Compound & Space group & Theory & Remark & E$_{form}$ [eV per atom] \\
\hline
LiScS$_{2}$ & No. 164 & OFR2 & - & -1.90 \\
Sc$_{2}$AsPSe$_{8}$ & No. 5 & DFT (LDA) & - & -0.59 \\
ZrAuGe2 & P4/mmm & DFT-PBEsol & - & -0.47 \\
Ba3CdN2O & P4/mmm & OFR2 & doubtful: it includes the strain energy of another functional's geometry & -1.09 \\
NbFePtPd & I-4m2 & PET-OMat-S (machine-learned potential) & - & -0.32 \\
Pd$_{10}$ZnIn & No. 12 & DFT-PBEsol & - & -0.27 \\
GaI2 & C2/m & PET-OMat-S+D3(BJ) (machine-learned potential) & - & -0.72 \\
SnSiO$_{4}$ & No. 13 & DFT-r2SCAN & - & -2.30 \\
ZnPb$_{4}$Se$_{2}$Te$_{3}$ & No. 119 & MACE-MPA-0 (machine-learned potential) & - & -0.32 \\
MgCdS$_{2}$ & No. 115 & DFT-r2SCAN & - & -1.22 \\
CdSnN$_{2}$ & No. 166 & DFT-r2SCAN & - & 0.23 \\
CdZnSSe & Pmn21 & MACE-MPA-0 (machine-learned potential) & - & -0.69 \\
NbIrCu$_{4}$ & No. 216 & DFT-r2SCAN & - & -0.16 \\
BeCd2Te3 & Cc & DFT-r2SCAN & - & -0.51 \\
PtNiSi & No. 131 & DFT-PBEsol & - & -0.58 \\
Ag$_{2}$SnGeBr$_{6}$ & No. 146 & DFT-HSE06 & - & -0.66 \\